Computed values

- melt-quenched amorphous Ge16Te38Se28S18: r²SCAN with HSE06's shift (remark: a learned potential made the glass; this method failed a lab check: Tauc gap, between like materials) calculated Tauc gap 0.983 eV